Computed values

r2SCAN+rVV10 predicts that KNbO3(010)/BiScO3(010) has an ideal work of separation of 1.75 J m⁻² and a closest atomic contact across the interface of 2.02 Å.

r2SCAN+rVV10 gives CaF2(110)/ZnSnP2(110) an ideal work of separation of 0.791 J m⁻², a closest atomic contact across the interface of 2.13 Å and an interfacial dipole of -1.97 eV.

r2SCAN+rVV10 predicts that Pca21 ZrO2(110) on Ia-3 Y2O3(110) has an ideal work of separation of 3.02 J m⁻², a closest atomic contact across the interface of 2.08 Å and an interfacial dipole of 1.38 eV.

r2SCAN+rVV10 predicts that Cu3Sn(100)/cubic ZnS(110) (remark: this method failed a lab check: work of separation) has an ideal work of separation of 0.785 J m⁻².

r2SCAN+rVV10 gives P63/mmc La(0001) on Cmcm LaRh(001) an ideal work of separation of 2.17 J m⁻², a closest atomic contact across the interface of 2.46 Å and a contact potential of 0.188 eV.

r2SCAN+rVV10 gives MgI2(0001)/SrZn2As2(0001), lattice match 2 an ideal work of separation of 0.238 J m⁻², a closest atomic contact across the interface of 3.42 Å and an interfacial dipole of -0.387 eV.

r2SCAN+rVV10 gives Cu(001) on SnO2(100) (rutile structure) (remark: this method failed a lab check: a work of adhesion's change between two substrates) an ideal work of separation of 1.39 J m⁻², a work of adhesion (capped at twice the metal surface energy) of 1.39 J m⁻² and a contact angle of 108 deg.

r2SCAN+rVV10 gives a film of Fe(110) on CaWO4(112) (remark: this method failed a lab check: a work of adhesion's change between two substrates) an ideal work of separation of 1.16 J m⁻², a work of adhesion (capped at twice the metal surface energy) of 1.16 J m⁻² and a contact angle of 126 deg.

r2SCAN+rVV10 predicts that TbAsO4(110)/La2Si2O7(001) has an ideal work of separation of 0.993 J m⁻², a closest atomic contact across the interface of 2.22 Å and an interfacial dipole of 0.215 eV.

r2SCAN+rVV10 gives FeF2(110)/MnF2(110) an ideal work of separation of 1.47 J m⁻², a closest atomic contact across the interface of 1.98 Å and an interfacial dipole of -0.415 eV.

r2SCAN+rVV10 predicts that P4/nmm SnO(001) on P4/nmm BiOF(001) has an ideal work of separation of 0.356 J m⁻², a closest atomic contact across the interface of 3.76 Å and an interfacial dipole of -0.262 eV.

r2SCAN+rVV10 predicts that NaBr(100)/SrO(100) has an ideal work of separation of 0.306 J m⁻², a closest atomic contact across the interface of 2.37 Å and an interfacial dipole of 0.676 eV.